Simulation summary

| compound | case | functional | remark | result |
|---|---|---|---|---|
| amorphous SiO2 surface bearing 4.1 OH groups per nm² | reaction [C11H19O2]* + Ru(EtCp)2 → EtCp* + [C11H19O2]Ru(EtCp) (Ru(EtCp)2 = bis(ethylcyclopentadienyl)ruthenium) at a full inhibitor layer of 2,2,6,6-tetramethyl-3,5-heptanedione (enol) (bound by Hthd + OH* → C11H19O2* + H2O; 1.4 per nm²), 1.45 nm² periodic slab, gas held at 10 Pa | transition-state theory on r2SCAN+rVV10 | not checked against measurements; a structure isn't fully relaxed; from a constrained structure, not a true saddle; one patch of a glass that a learned potential made; the final products' energy is unknown; the reference layer relaxed to a lower form; the slab has a lower form; with estimated vibrations | log10 of the net rate per site in s⁻¹, ignoring competing reactions (150 °C) -92.6; log10 of the net rate per site in s⁻¹, ignoring competing reactions (250 °C) -75.5; log10 of the net rate per site in s⁻¹, ignoring competing reactions (350 °C) -63.9 |
| rock-salt GaN doped with 4.17 at.% Nd (cation basis) | zero external stress, random alloy modelled by one Ga46Nd2N48 SQS | LDA | the same calculation in r2SCAN+rVV10 missed its lab check | energy relative to the wurtzite phase 822.8 meV per formula unit |